amorphous phase of In-Ga-Zn-O with 1:4:1 cation stoichiometry, O atom (bonded to 1 In and 2 Ga; 2.37 Å from the defect) at interstitial H (charge -1; as a hydroxyl; nearest metals Ga at 2.4 Å, Zn at 2.4 Å, Ga at 2.5 Å, Ga at 2.5 Å and In at 2.8 Å) / HSE06 on r2SCAN geometries (remark: such values missed their lab check; a learned potential made the glass; metals trap two of the electrons, and in HSE06 such forms are almost never as stable as charge +1) / oxygen-17 quadrupolar coupling C_Q: 5.41 MHz
amorphous indium zinc oxide with an atomic In:Zn ratio of 5:1, H atom (neighbours In at 1.77 Å (which has 5 O), In at 1.89 Å (5 O); nearest O at 2.64 and 2.66 Å) at interstitial H (charge -1; as H on metal; nearest metals In at 1.8 Å, In at 1.9 Å, In at 3.0 Å, In at 3.5 Å and Zn at 3.6 Å) / DFT-r2SCAN (remark: such values missed their lab check, which had only other elements; a learned potential made the glass; usually not the lowest form at this charge) / C_Q (e²qQ/h) of ²H: 0.086 MHz / asymmetry η_Q of the quadrupole coupling tensor: 0.10
anatase-phase TiO2(001) slab, bare at the start, after O → 2 F replacement at 5.5 O sites per nm², reaction O(surface) + F2(g) → 2 F(surface) + 1/2 O2(g), 1.28 nm² cell / RPBE//r2SCAN+rVV10 (remark: not checked against measurements; the starting surface has a lower form) / mean energy of reaction for building up this coverage from zero: -4.53 eV
amorphous Ga-Zn oxide (Ga:Zn = 1:1), O atom (bonded to 1 Ga and 3 Zn; 2.86 Å from the defect) at an O vacancy with one H 2.5 Å away (charge -1; as H on metal; the missing O was bonded to 1 Ga and 2 Zn; the metals nearest to the vacant site are Ga at 1.6 Å, Zn at 1.7 Å, Zn at 2.2 Å, Ga at 2.9 Å and Ga at 3.3 Å) / HSE06 on r2SCAN geometries (remark: such values missed their lab check; a learned potential made the glass; metals trap two of the electrons) / oxygen-17 quadrupolar coupling C_Q: -2.05 MHz
CHCHCHCHCHCHO* → CHCHCCHCHCHO* + H* on Rh(100) / rev-vdW-DF2 (remark: not checked against measurements) / reaction energy with each species adsorbed separately: -0.17 eV
diamond (carbon), substitutional beryllium, charge +1, spin 3/2, about Td symmetry, nucleus: C with 3 C at 1.51 Å and 1 Be at 1.70 Å, 1.7 Å from the atom with the most spin, mean of 4 alike / PBEsol on HSE06 geometries / isotropic ¹³C hyperfine coupling constant: 9.46 MHz / anisotropic ¹³C HFC A_aniso (A∥ = A_iso + 2A_aniso): 8.79 MHz / net spin within the atom's Voronoi cell: 0.225 electrons
reaction MoO2F2 + HN(CH3)2 → MoO2(N(CH3)2)F + HF in the gas phase / PBE0-D3(BJ)//ωB97X-D3(BJ) (remark: the same calculation in ωB97M-V missed its lab check on activation energies) / ΔH‡(298 K) relative to separated reactants on the singlet surface: 15.4 kJ/mol
P diffusion into the Mo(111) surface, 1.9 P atoms/nm², from its most stable site on the surface to that 2.15 to 4.3 Å deep / r2SCAN+rVV10 + harmonic transition-state theory on rescaled rev-vdW-DF2 geometries and vibrations (remark: not checked against measurements; run without spin, though it may be magnetic; the saddle leads to a state with a displaced host atom) / decadic logarithm of the 200 °C rate coefficient in s⁻¹: -53.9 / decadic logarithm of the 300 °C rate coefficient in s⁻¹: -42.5 / decadic logarithm of the 400 °C rate coefficient in s⁻¹: -34.4
amorphous phase of In-Ga-Zn-O with 3:2:1 cation stoichiometry, H atom (of a hydroxyl; nearest O at 0.968 and 2.75 Å; its O has Zn at 2.20 Å (which has 4 O), In at 2.24 Å (6 O), In at 2.26 Å (5 O)) at interstitial H (charge -1; as a hydroxyl; nearest metals In at 2.6 Å, Zn at 2.6 Å, In at 2.7 Å, Ga at 2.8 Å and Ga at 3.0 Å) / HSE06 on r2SCAN geometries (remark: such values missed their lab check, which had only other elements; a learned potential made the glass; it may ionize in a larger cell; metals trap two of the electrons, and in HSE06 such forms are almost never as stable as charge +1) / C_Q (e²qQ/h) of ²H: 0.304 MHz / asymmetry η_Q of the quadrupole coupling tensor: 0.04
the gas-phase protolysis TaH2(CH3O)Cp2 + CH3OH → TaH(CH3O)2Cp2 + H2 / r2SCAN-D4//ωB97X-D3(BJ) (remark: the same calculation in ωB97M-V missed its lab check on transition metals' reaction enthalpies) / ΔH_rxn at 298 K: -62.8 kJ/mol
baddeleyite (zirconia), calcium substitutional on zirconium neighboring a tantalum substitutional on zirconium, charge 0, spin 1/2, about C1 symmetry / DFT-HSE06 (remark: this charge is never the stable one) / summed spin population Σρ(Ca): 0.00 electrons / summed spin population Σρ(O): 1.03 electrons / summed spin population Σρ(Ta): 0.00 electrons / summed spin population Σρ(Zr): -0.03 electrons
m-HfO2(001) (hydroxylated, 7.6 bridging OH per nm²), ordered monolayer of the aminosilane C16H37NSi (O-H* + R-SiMe2(NMe2) → O-SiMe2R* + HNMe2, R = dodecyl), 2.53 molecules per nm², 2 per cell / rev-vdW-DF2 (remark: this kind of calculation missed its lab check; such changes were mostly too negative) / Φ_coated − Φ_uncoated (step in E_vac at zero band bending): -0.34 eV
first intermediate in the aqueous cleavage of the Si-O bond of Si(NH2)2(OH)-OSiH3 (a cluster model of silicon oxynitride) by two HF, 3 further explicit waters, etchant at 1 mol/L, its parts already together, associative path; at this point: adduct / ωB97M-V/SMD//B3LYP-D4 / Si–O(leaving group) Wiberg bond index: 0.67 / partial charge on the central Si from IAO population analysis: 1.86 e / IAO charge q(O) of the leaving atom: -1.03 e / Wiberg bond order of the new Si–F bond: 0.49
thermal atomic layer deposition of NiSi on the Ni/Si-terminated NiSi(111) surface with sequential pulses of cyclopentadienylnickel nitrosyl and SiH2I2, doses: 10 Pa for 2 s then 100 Pa for 10 s, with 5 s purges / a mean-field microkinetic model on r2SCAN+rVV10//rev-vdW-DF2 (worse than guessing on published processes) (remark: this model missed its lab check; the model has no sink for the precursor's carbon, so any that stays limits growth; some by-products' volatility is assumed; saturation is unsure, as dense layers rebuild the surface; no growth of NiSi, with solid SiO2 favoured; that may be false, as this functional puts deposition too far uphill; not yet steady) / net Ni loading per cycle at T = 200 °C: 0.0078 atoms/nm² / net Si loading per cycle at T = 200 °C: 0.025 atoms/nm²
Al0.75Sc0.25N in the flat-layer P6_3/mmc-type hexagonal structure (planarity imposed), with Zn on 2.08% and Hf on 2.08% of cation sites, stress-free, one quasi-random Al34Sc12HfZnN48 cell / DFT (LDA) (remark: not checked against measurements) / ΔE vs. wurtzite (B4): 65.5 meV per formula unit
A-lanthanum oxide, fluorine substitutional on oxygen neighboring a missing oxygen atom, in its lowest form at each charge / DFT-HSE06 (remark: the spin is unsure; the supercell may bias an open shell's anisotropy; not checked against measurements) / ε(-1/-2) − E_VBM at ΔV/V = -1.5% (hydrostatic): 4.948 eV / ε(-1/-2) − E_VBM at ΔV/V = +1.5% (hydrostatic): 4.881 eV / defect level E(-1/-2) − E_v, (001) biaxial strain of -2%: 4.992 eV / defect level E(-1/-2) − E_v, (001) biaxial strain of +2%: 4.733 eV / (-1/-2) charge transition level above the VBM at -1% strain under uniaxial stress along [100], most favorable defect orientation: 4.903 eV / (-1/-2) charge transition level above the VBM at +1% strain under uniaxial stress along [100], most favorable defect orientation: 4.897 eV